Computed values

Q: What does HSE06 hybrid DFT give for Cs2GeI3Cl3 in R3m?
A: The calculated E$_g$^dir is 1.49 eV, the density is 3.76 g/cm^3 and the formation energy with respect to competing phases is 55 meV per atom.

Task: estimate the HSE06 hybrid DFT result for RbLiMnO$_2$ in No. 12.
Answer: calculated E$_g$^dir 3.27 eV

Q: What does HSE06 hybrid DFT give for Ba3WO6 in R-3?
A: The calculated E$_g$^dir is 4.48 eV and the density is 6.80 g/cm^3.

Task: estimate the HSE06 hybrid DFT result for CsAu2As in Pnma.
Answer: calculated E$_g$^dir 1.90 eV

Q: What does r²SCAN+U give for Pr$_2$NiO$_3$F$_2$ in No. 66 (remark: 4f levels left out)?
A: The calculated E$_g$^dir is 3.22 eV.

Q: What does HSE06 hybrid DFT give for isokite (CaMg(PO$_4$)F)?
A: The calculated E$_g$^dir is 7.72 eV.

Q: What does HSE06 hybrid DFT give for K$_2$CaZrSe$_4$ in No. 15?
A: The calculated E$_g$^dir is 2.44 eV.

Q: What does HSEsol give for NaLiMg$_3$Te$_4$ in No. 215?
A: The calculated E$_g$^dir is 3.10 eV and the density is 3.56 g/cm^3.

Task: estimate the r²SCAN+rVV10 result for FeIClF in No. 105.
Answer: calculated E$_g$^dir 0.39 eV

Q: What does DFT (PBE) give for MnHfTaO$_6$ in No. 43?
A: The calculated E$_g$^dir is 0.76 eV.

Q: What does HSE06 hybrid DFT give for elpasolite K$_2$NaInF$_6$?
A: The calculated E$_g$^dir is 7.66 eV, the density is 3.42 g/cm^3 and the formation energy with respect to competing phases is 11 meV per atom.

Q: What does DFT (PBE) give for LiSr$_2$Fe$_2$N$_3$ in No. 15?
A: The calculated E$_g$^dir is 0.22 eV.

Task: estimate the HSE06 hybrid DFT result for RbLaTiO$_4$ in No. 129.
Answer: calculated E$_g$^dir 4.22 eV and density 5.38 g/cm^3

Task: estimate the r²SCANh result for Ba$_2$(SeO$_3$)(SeO$_4$) in No. 11.
Answer: calculated E$_g$^dir 5.52 eV, density 4.93 g/cm^3 and formation energy with respect to competing phases 19 meV per atom

Q: What does r²SCAN+rVV10 give for RbUO$_3$Cl in No. 11?
A: The calculated E$_g$^dir is 2.11 eV.

Q: What does r²SCANh give for BaPb$_2$TeO$_6$ in No. 148?
A: The calculated E$_g$^dir is 4.41 eV, the density is 7.77 g/cm^3 and the formation energy with respect to competing phases is 40 meV per atom.

Q: What does DFT (PBE) give for Na$_3$AlH$_4$I$_2$ in No. 63?
A: The calculated E$_g$^dir is 3.97 eV.

Task: estimate the r2SCAN meta-GGA result for Tl$_2$UO$_4$ (thallium(I) uranate) in No. 55.
Answer: calculated E$_g$^dir 2.24 eV

Task: estimate the HSE06 hybrid DFT result for YZrO$_2$N in No. 62.
Answer: calculated E$_g$^dir 3.26 eV

Task: estimate the HSE06 hybrid DFT result for As$_2$Se$_6$S$_6$ in No. 155.
Answer: calculated E$_g$^dir 2.19 eV

Q: What does HSE06 hybrid DFT give for Cs$_3$LiCd$_2$Sn$_2$ in No. 12?
A: The calculated E$_g$^dir is 0.54 eV.

Task: estimate the HSE06 hybrid DFT result for AlF3 in C2/c.
Answer: calculated E$_g$^dir 10.37 eV, density 3.13 g/cm^3 and formation energy with respect to competing phases 78 meV per atom
Experimentally, AlF3 (R-3c) has a band gap of 11.0 eV (approximate value). Experimentally, AlF3 (trigonal, R-3c) has a density of 3.1 g/cm³.

Task: estimate the r²SCAN+rVV10 result for Cs$_2$OsO$_4$Br$_2$ in No. 1.
Answer: calculated E$_g$^dir 1.00 eV

Q: What does HSE06 hybrid DFT give for BaLa$_2$O$_4$ in No. 9?
A: The calculated E$_g$^dir is 5.25 eV.

Q: What does HSE06 hybrid DFT give for Ag$_3$I$_5$ in No. 166?
A: The calculated E$_g$^dir is 1.17 eV.

Q: What does HSE06+D3 give for Na$_2$OH$_6$F$_6$ in No. 14?
A: The calculated E$_g$^dir is 9.01 eV and the density is 1.96 g/cm^3.

Q: What does HSE06 hybrid DFT give for RbKGe$_2$Cl$_6$ in No. 146?
A: The calculated E$_g$^dir is 4.04 eV.

Task: estimate the HSE06 hybrid DFT result for Sr$_2$SiO$_3$(CO$_3$) in No. 4.
Answer: calculated E$_g$^dir 6.86 eV

Q: What does HSE06 hybrid DFT give for LuCu$_2$ScS$_4$ in No. 6?
A: The calculated E$_g$^dir is 2.24 eV.

Q: What does HSE06 hybrid DFT give for RbLuSe$_2$ in No. 166?
A: The calculated E$_g$^dir is 3.60 eV.

Q: What does HSE06 hybrid DFT give for Mg3Zr2F14 in C2/m?
A: The calculated E$_g$^dir is 7.30 eV.

Q: What does r2SCAN meta-GGA give for TlCrBrCl$_2$ in No. 63?
A: The calculated E$_g$^dir is 1.21 eV.